Calculated properties

Calculations on MgSb2F8 in C2/m, monoclinic with PET-MAD-S 1.6+D3(BJ) (machine-learned potential) yield an energy of formation of -2.85 eV/atom. With r2SCAN+rVV10, we obtain for Sb2Se2ICl in C2/m, monoclinic an energy of formation of -0.53 eV/atom. With MACE-MPA-0 (machine-learned potential), we obtain for Ta2NbWCu2 in Cmmm, orthorhombic an energy of formation of 0.11 eV/atom. Calculations on Rb2Pd3Se4 in Fmmm, orthorhombic with r2SCAN meta-GGA yield an energy of formation of -0.84 eV/atom. With DFT-LDA, we obtain for HfTiPdCu in P4mm, tetragonal an energy of formation of -0.39 eV/atom. Calculations on HHgOF in Pnma with TPSS (remark: doubtful: it includes the strain energy of another functional's geometry) yield an energy of formation of -0.92 eV/atom. Calculations on Li2Ga2S3Se in C2, monoclinic with SCAN (remark: doubtful: it includes the strain energy of another functional's geometry) yield an energy of formation of -1.14 eV/atom. Calculations on Au2AlGaS4 in I-4, tetragonal with r2SCAN+D4 (remark: doubtful: it includes the strain energy of another functional's geometry) yield an energy of formation of -0.63 eV/atom.